formula & symmetry & method & energy of formation [eV/atom] \\
\hline
In₄PAs₃ & Amm2 & r²SCAN & -0.38 \\
SnMoS4 & Cm & optB86b-vdW & -0.55 \\